r2SCAN meta-GGA gives Nb2InC MAX phase (P63/mmc) a bulk modulus of 170 GPa.

r2SCAN meta-GGA gives MoMnB2 (I4_1md) a bulk modulus of 251 GPa.

r2SCAN meta-GGA predicts that CoReSi (Ama2, #40) has a bulk modulus of 311 GPa.

r2SCAN meta-GGA gives InLuLi (P6<sub>3</sub>/mmc, #194) a bulk modulus of 51 GPa.

r2SCAN meta-GGA predicts that La<sub>2</sub>BaO<sub>4</sub> (Fd-3m, #227) has a bulk modulus of 93 GPa.

r2SCAN meta-GGA gives CaAuGe (P-6m2) a bulk modulus of 66 GPa.

r2SCAN meta-GGA predicts that PtNi<sub>2</sub>Ge (I4/mcm, #140) has a bulk modulus of 209 GPa.

r2SCAN meta-GGA predicts that Au<sub>2</sub>ScSi<sub>2</sub> (I4/mmm, #139) has a bulk modulus of 130 GPa.